Simulation summary

compound & space group & case & theory & remark & result \\
\hline
rhombohedral CaLiCl$_{3}$ & R3c, no. 161 & Sr dopant on a Ca site, site fraction 1/6 & AM05 & - & calculated widest gap in the density of states around E$_{F}$ 5.755 eV; calculated energy gap between occupied and unoccupied states 5.755 eV \\
monoclinic Mo$_{2}$Ta$_{2}$SSe$_{7}$ & Pm, no. 6 & Te dopant on a Se site (site 4 of 7), site fraction 1/14 & r²SCAN+D3(BJ) & - & N(E) within ~0.4 eV of E$_{F}$ 0.490 states/eV per atom \\
trigonal Al$_{3}$Ga$_{2}$PdMg$_{3}$ & P31m, no. 157 & - & rSCAN & - & N(E) within ~0.4 eV of E$_{F}$ 0.338 states/eV per atom \\
In8PAs7 & Pm & neutral As vacancy (site 5 of 7), 32-atom cell, from the pure elements & PBEsol+D3 & doubtful: it includes the strain energy of another functional's geometry & E$_{f}$ 2.4 eV \\
tetragonal Rb$_{2}$N$_{3}$I & P4/mbm, no. 127 & (1 0 0) face, t$_{film}$ = 6.2 Å & HISS & - & E$_{vac}$ − E$_{VBM}$ 6.5 eV \\
RuPt & R-3m & neutral Ru vacancy, 32-atom cell & r²SCAN & - & N(E) within ~0.4 eV of E$_{F}$ 1.251 states/eV per atom \\
Ba2PtSi & Amm2 & Rb substituting for Ba (next to 6 Ba, 3 Pt and 4 Si), 1 in 16 & r²SCAN & - & substitution energy 1.0 eV \\
monoclinic Zn$_{2}$NiScY$_{2}$ & P2/m, no. 10 & - & r²SCAN+rVV10 & - & N(E) within ~0.4 eV of E$_{F}$ 0.660 states/eV per atom; enthalpy of mixing ΔH$_{mix}$ from the Cmmm end members Sc$_{3}$NiZn$_{2}$ and Y$_{3}$NiZn$_{2}$ 30.20 meV per atom \\